Calculations on CrB-type BMn with r2SCAN, with independent particles yield a film's extinction coefficient k at 193 nm of 1.98, a film's refractive index n at 193 nm of 1.88 and a thickness for an optical density of 3 at 193 nm of 54 nm.

Calculations on La₇Mg₂N₈ in P6₃/mmc with r2SCAN, with independent particles yield a film's extinction coefficient k at 193 nm of 1.34 and a film's refractive index n at 193 nm of 2.28.

With r2SCAN, with independent particles, we obtain for Os₂PrSi₂ in I4/mmm a film's extinction coefficient k at 193 nm of 2.11, a film's refractive index n at 193 nm of 2.33 and a thickness for an optical density of 3 at 193 nm of 49 nm.

With r2SCAN, with independent particles, we obtain for GeMo₂Si in P6̄m2 a film's extinction coefficient k at 193 nm of 2.51, a film's refractive index n at 193 nm of 2.84 and a thickness for an optical density of 3 at 193 nm of 40 nm.

Calculations on As₂Hg₃S₆ in P3̄ with r2SCAN+rVV10 with the gap of HSE06, with independent particles yield a film's extinction coefficient k at 193 nm of 1.91 and a film's refractive index n at 193 nm of 2.29.

Calculations on pyroxmangite (MnO₃Si) in P1̄ with r2SCAN+U with the gap of HSE06, with independent particles yield a film's extinction coefficient k at 193 nm of 0.13 and a film's refractive index n at 193 nm of 1.99.

With r2SCAN with the gap of HSE06, with independent particles, we obtain for CrN₁₂Sn₅Zn₅ in Pc a film's extinction coefficient k at 193 nm of 1.23 and a film's refractive index n at 193 nm of 2.21.

Calculations on MgHfN2 in I41/amd with r2SCAN with the gap of HSE06, with independent particles yield a film's extinction coefficient k at 193 nm of 1.11 and a film's refractive index n at 193 nm of 2.50.

With r2SCAN, with independent particles, we obtain for Ag₅InSn in C2/c a film's extinction coefficient k at 193 nm of 1.32 and a film's refractive index n at 193 nm of 0.97.

Calculations on BaIr₄Si₄ in I4/m with r2SCAN, with independent particles yield a film's extinction coefficient k at 193 nm of 1.77, a film's refractive index n at 193 nm of 2.00 and a thickness for an optical density of 3 at 193 nm of 60 nm.

With r2SCAN with the gap of HSE06, with independent particles, we obtain for CdGa₂In₇N₉O in P1 a film's extinction coefficient k at 193 nm of 1.13 and a film's refractive index n at 193 nm of 2.24.

Calculations on AlIrTa in Cmcm with r2SCAN, with independent particles yield a film's extinction coefficient k at 193 nm of 1.99, a film's refractive index n at 193 nm of 2.07 and a thickness for an optical density of 3 at 193 nm of 53 nm.

With r2SCAN+U with the gap of HSE06, with independent particles, we obtain for CrMn₂O₈Ti₂ in P1 a film's extinction coefficient k at 193 nm of 1.21 and a film's refractive index n at 193 nm of 2.31.

With r2SCAN+rVV10, with independent particles, we obtain for Ba₆IrO₂ in C2/c a film's extinction coefficient k at 193 nm of 0.86 and a film's refractive index n at 193 nm of 1.19.

Calculations on Mn₃O₆Sc in P1̄ with r2SCAN with the gap of HSE06, with independent particles yield a film's extinction coefficient k at 193 nm of 1.17 and a film's refractive index n at 193 nm of 2.36.

Calculations on AgNbO₃ in R3̄ with r2SCAN with the gap of HSE06, with independent particles yield a film's extinction coefficient k at 193 nm of 0.94 and a film's refractive index n at 193 nm of 2.30.

Calculations on O₂₀Ta₂Ti₃V₄W in Cmmm with r2SCAN+U with the gap of HSE06, with independent particles yield a film's extinction coefficient k at 193 nm of 1.22 and a film's refractive index n at 193 nm of 2.20.

With r2SCAN, with independent particles, we obtain for Ta7Ir6B8 in P6/m a film's extinction coefficient k at 193 nm of 2.30, a film's refractive index n at 193 nm of 1.99 and a thickness for an optical density of 3 at 193 nm of 46 nm.

Calculations on Na₃Se₄ in P1 with r2SCAN+rVV10 with the gap of HSE06, with independent particles yield a film's extinction coefficient k at 193 nm of 1.12 and a film's refractive index n at 193 nm of 2.19.

Calculations on GeOS in I2₁2₁2₁ with r2SCAN with the gap of HSE06, with independent particles yield a film's extinction coefficient k at 193 nm of 1.02 and a film's refractive index n at 193 nm of 2.22.

With r2SCAN with the gap of HSE06, with independent particles, we obtain for CrNi₂O₈W in Amm2 a film's extinction coefficient k at 193 nm of 1.13 and a film's refractive index n at 193 nm of 2.22.

With r2SCAN+rVV10, with independent particles, we obtain for Bi₃IrMg₃Pt₂ in P3m1 a film's extinction coefficient k at 193 nm of 1.98, a film's refractive index n at 193 nm of 1.88 and a thickness for an optical density of 3 at 193 nm of 54 nm.

With r2SCAN+U with the gap of HSE06, with independent particles, we obtain for NiO₅Ti₂ in C2/c a film's extinction coefficient k at 193 nm of 1.18 and a film's refractive index n at 193 nm of 2.38.

With r2SCAN with the gap of HSE06, with independent particles, we obtain for Ba₂Fe₄OS₅ in Pmm2 a film's extinction coefficient k at 193 nm of 0.76 and a film's refractive index n at 193 nm of 2.18.

With r2SCAN with the gap of HSE06, with independent particles, we obtain for Al₄Ga₃I₁₆Tl in P1 a film's extinction coefficient k at 193 nm of 1.15 and a film's refractive index n at 193 nm of 2.16.

Calculations on Ba3Sr2Ge2N6 in C2/c with r2SCAN with the gap of HSE06, with independent particles yield a film's extinction coefficient k at 193 nm of 1.19 and a film's refractive index n at 193 nm of 2.22.

Calculations on Ag₂NbO₆Sb in R3 with r2SCAN with the gap of HSE06, with independent particles yield a film's extinction coefficient k at 193 nm of 0.76 and a film's refractive index n at 193 nm of 2.28.

With r2SCAN with the gap of HSE06, with independent particles, we obtain for BiCl₆Sc in C2 a film's extinction coefficient k at 193 nm of 1.18 and a film's refractive index n at 193 nm of 2.17.

Calculations on CrMg₂Nb₂O₈ in P2₁/c with r2SCAN+U with the gap of HSE06, with independent particles yield a film's extinction coefficient k at 193 nm of 1.14 and a film's refractive index n at 193 nm of 2.57.

Calculations on Fe₄Ni₃ in P1̄ with r2SCAN, with independent particles yield a film's extinction coefficient k at 193 nm of 1.64, a film's refractive index n at 193 nm of 1.08 and a thickness for an optical density of 3 at 193 nm of 68 nm.

Calculations on Hg3As4O8 in P21/c with r2SCAN+rVV10 with the gap of HSE06, with independent particles yield a film's extinction coefficient k at 193 nm of 1.10 and a film's refractive index n at 193 nm of 2.19.

Calculations on Ta3Sn in Pm-3n with r2SCAN, with independent particles yield a film's extinction coefficient k at 193 nm of 2.30, a film's refractive index n at 193 nm of 1.81 and a thickness for an optical density of 3 at 193 nm of 46 nm.